DFT results

crystal & case & method & remark & initial-state In 3d binding energy shift due to the defect, for a single atom 2.1 Å from the defect centre [eV] & initial-state O 1s binding energy shift due to the defect, for a single atom 2.1 Å from the defect centre [eV] & initial-state O 1s binding energy shift due to the defect, for a single atom 2.3 Å from the defect centre [eV] & initial-state Hf 4f binding energy shift due to the defect, for a single atom 2.4 Å from the defect centre [eV] & initial-state In 3d binding energy shift due to the defect, for a single atom 2.5 Å from the defect centre [eV] & initial-state O 1s binding energy shift due to the defect, for a single atom 2.5 Å from the defect centre [eV] \\
\hline
a-HfO2 on a-In2O3 & O vacancy (charge +2; 1.3 Å into the amorphous In2O3 from the interface; nearest its centre are In at 2.1 Å, O at 2.1 Å and O at 2.3 Å) in a stack & PBEsol on HSE06 geometries & atoms' shifts narrowly missed their lab check; one small model of the interface; includes a wider rearrangement of the stack & 0.51 & 1.13 & 0.53 & 0.03 & 0.65 & 0.36 \\